Simulation summary

Crystal & Case & Method & Remark & Adsorption energy (negative if bound) [eV] \\
\hline
CoCp(CO)2 adsorbed on hydroxylated α-Al2O3(0001), with 15.3 bridging OH per nm² & coverage 0.73 per nm², intact & ωB97M-V//r2SCAN+rVV10 & not checked against measurements & -0.85 \\
EtOH adsorbed on amorphous SiO2 with 4.1 Si-CH3 per nm² & coverage 0.69 per nm², intact & RPA+rSE@PBEsol//r2SCAN+rVV10 & not checked against measurements; one small patch, and a learned potential made the glass & -0.47 \\
SiF2/monoclinic HfO2(-111) adsorption system, bare surface & coverage 0.76 per nm², intact & RPBE-D3//r2SCAN+rVV10 & not checked against measurements; a bond of the surface opens & 0.21 \\
Mo(NMe2)4 adsorbed on Si(100)-(2×1), with one H on each dimer atom & coverage 0.85 per nm², intact & HSE06-D3//r2SCAN+rVV10 & not checked against measurements; the gap nearly closes, so it's sensitive to the cell and method & -0.85 \\